Simulation summary

formula	space group	case	functional	remark	result
Al₂S₃ (aluminum sulfide)	I4₁md, No. 109	neutral vacant Al site (VAl), 40 atoms per supercell	r²SCAN	-	net spin moment of the cell 1 μB; largest spin moment on one atom 0.333 μB
Mg2CdZnO4	P3m1	F substituting for O (next to 1 Cd and 3 Zn), 1 in 16	HSE06	doubtful: it includes the strain energy of another functional's geometry	substitution energy -0.08 eV
Ni2Co8Pt	C2/m	-	r²SCAN	-	formation energy -0.04 eV per atom
Ga4As3Bi	C2	Zn substituting for Ga (next to 2 As and 2 Bi), 1 in 24	LDA	doubtful	net spin moment of the cell 0.210 μB; largest spin moment on one atom 0.044 μB
Mg₂La₃In₄	C2/m, No. 12	neutral vacant La site (VLa) (site 2 of 2), 36-atom host supercell, chemical potentials taken from the elemental phases	r²SCAN	-	formation energy 2.61 eV
Sc₆NiGa₂	P6̄2m, No. 189	neutral native Sc interstitial (Scᵢ), 27-atom host supercell, chemical potentials taken from the elemental phases	HSE06	doubtful: it includes the strain energy of another functional's geometry	formation energy 1.60 eV
wolframite-type nickel molybdate	-	Ti-on-Mo substitution (TiMo), 1 in every 8 substituted	SOGGA	not the ground state; doubtful: it includes the strain energy of another functional's geometry	substitution energy -1.25 eV
InGa5As6	P-4m2	neutral Ga vacancy (site 3 of 3), 24-atom cell	rev-vdW-DF2	-	computed gap between filled and empty levels 0.000 eV
WMn2	Fd-3m	Ti substituting for Mn, 1 in 16	r²SCAN	-	lattice constant a 6.670 Å; mean distance from the doped site to its 6 nearest neighbours 2.407 Å; change in volume per atom 1.826 %
ordered In₀.₅Al₀.₅Se	P1̄, No. 2	-	HSE06	doubtful: it includes the strain energy of another functional's geometry	formation energy -0.77 eV per atom
HfCoAl2	Cmcm	(001) surface, 13.2 Å film	HSE06	-	work function 3.97 eV
Sc4Ru3Fe	I4/mmm	(100) surface, 8.9 Å film	r²SCAN	-	mean distance to the nearest neighbour 2.654 Å; distance between the film's outermost nuclei 6.994 Å; shortest distance between two atoms 2.590 Å